Calculated properties

Crystal	Space group	Theory	Magnetic moment per atom [μ_B/atom]
monoclinic BiCrAsO6	#5	r2SCAN+U	0.00
trigonal Ac3Ga2CrO9	#164	r2SCAN+U	0.00